{"compound": "Ge vacancy near the SiO2/Si0.5Ge0.5(001) interface (Si0.5Ge0.5 strained to Si)", "system": "9.0 Å into the Si0.5Ge0.5 from interface 2, at a site bonded to 2 Ge + 2 Si, Fermi level at the VBM of Si0.5Ge0.5, against Ge", "method": "r2SCAN", "remark": "one site in one model; a nearby site is lower; a lower state of another sort isn't counted; not converged with the cell's size; not checked against measurements", "ΔH_f (q = -2) [eV]": 3.46}